DFT results

| crystal | case | method | remark | result |
|---|---|---|---|---|
| bare Mo(110) | C atom (bonded to 3 H and C; C-C 1.53 Å) of intact adsorbed ZnEt2, coverage 0.89 per nm² | RPBE ΔSCF on r²SCAN+rVV10 geometries | its lab check passed, but had no case like this; at best metastable, as a reacted form is lower; a charge-transfer final state, so the main line may lie higher | C 1s binding energy (referenced to the Fermi level, calibrated to one measured line) 284.44 eV |
| Si(100)-(2×1):H,OH with one of each on every dimer and all OH along the same edge of the row | C atom (in C5H2F6O2; bonded to 3 F and C; one of 2 alike) of reacted hexafluoroacetylacetone (enol) (inserted into a surface Si-Si bond), coverage 0.85 per nm² | r²SCAN ΔSCF on r²SCAN+rVV10 geometries | its lab check passed, but had no case like this; other products may be lower; less sure, as electrons probably drifted into a level that the hole pulls down | C 1s XPS peak position on a binding-energy scale zeroed at the adsorbate-free surface's vacuum level and calibrated with one measured line 296.35 eV |
| clean m-ZrO₂(-111) | C atom (bonded to 3 H and Si; one of 3 alike) of intact adsorbed SiMe3Cl, coverage 0.75 per nm² | r²SCAN ΔSCF on r²SCAN+rVV10 geometries | its lab check passed, but had no case like this; at best metastable, as a reacted form is lower | C 1s XPS peak position on a binding-energy scale zeroed at the adsorbate-free surface's vacuum level and calibrated with one measured line 290.16 eV |
| O-covered Ir(111) (0.25 ML, fcc sites, 2×2) | C atom (bonded to 3 H and C) of intact adsorbed Pt(MeCp)Me3, coverage 0.98 per nm² | PBEsol ΔSCF on r²SCAN+rVV10 geometries | its lab check passed, but had no case like this | C 1s binding energy (referenced to the Fermi level, calibrated to one measured line) 285.05 eV |
| amorphous HfO2 with 6.7 OH per nm² | C atom (bonded to 3 H and Al; 0.3 Å below the adsorbate-free surface's top heavy atom) of intact adsorbed AlMe2(OiPr), coverage 0.84 per nm² | PBEsol ΔSCF on r²SCAN+rVV10 geometries | its lab check passed, but had no case like this; one small patch, and a learned potential made the glass | C 1s XPS peak position on a binding-energy scale zeroed at the adsorbate-free surface's vacuum level and calibrated with one measured line 287.33 eV |
| amorphous SiO₂ bearing 4.1 silicon-bound CH₃ groups per square nanometer | C atom (in C11H20O2; bonded to H and 2 C) of reacted 2,2,6,6-tetramethyl-3,5-heptanedione (enol) (turned into C12H23O2 (with CH3 from the slab, on Si)), coverage 0.34 per nm² | PBEsol ΔSCF on r²SCAN+rVV10 geometries | its lab check passed, but had no case like this; one small patch, and a learned potential made the glass; other products may be lower | C 1s XPS peak position on a binding-energy scale zeroed at the adsorbate-free surface's vacuum level and calibrated with one measured line 288.54 eV |
| Si₀.₅Ge₀.₅(100) surface with OH bound to the Si atom and H to the Ge atom of each dimer, on alternating sides of the row | C atom (in CH3; bonded to 3 H, and to Si of the surface) of reacted InMe3 (split into C2H6In (on Ge and O) and CH3 (on Si)), coverage 0.82 per nm² | r²SCAN ΔSCF on r²SCAN+rVV10 geometries | its lab check passed, but had no case like this; one random arrangement of the alloy; other products may be lower | C 1s XPS peak position on a binding-energy scale zeroed at the adsorbate-free surface's vacuum level and calibrated with one measured line 288.33 eV |
| pristine TiN(100) | C atom (bonded to H and 2 C; one of 3 alike) of intact adsorbed Pt(MeCp)Me3, coverage 0.86 per nm² | PBEsol ΔSCF on r²SCAN+rVV10 geometries | its lab check passed, but had no case like this; partly dissociated, with a bond stretched by over 18% | C 1s binding energy (referenced to the Fermi level, calibrated to one measured line) 284.47 eV |